Calculations on RhCu4Ag4 (I4/mmm) with MACE-MPA-0 (machine-learned potential) yield a volume of 15.0 Å3/atom.
With PBEsol, we obtain for the (001) Ni3In4 surface (C2/m) (film 9.8 angstroms in thickness) a workfunction of 4.27 eV.